Simulation summary

Ag2CdSnSe3S (Cm, monoclinic), fluorine in an interstitial position (F_i)
functional: the study of a defect (r²SCAN+rVV10, against HSE06's band edges)
energy of formation of the defect with the Fermi energy at the gap centre, in the growth limit that favours it: 0.71 eV
interstitial E_f at EF = Eg/2 (elemental chemical potential): -2.42 eV